DFT results

Calculations on a Si atom (in Cl2HSi; bonded to H and 2 Cl, and to O of the surface) of reacted SiHCl3 (split into Cl2HSi (on O) and Cl (on Ga)) on amorphous InGaZnO4 surface with OH at an areal density of 6.9 nm⁻² (coverage 0.86 per nm²) with r2SCAN ΔSCF on r2SCAN+rVV10 geometries (remark: its lab check passed, but had no case like this; one small patch, and a learned potential made the glass; the surface is metastable, as it has a lower form; other products may be lower) yield a core-level Si 2p3/2 binding energy (from the vacuum level of the adsorbate-free surface, calibrated to one measured line) of 107.91 eV.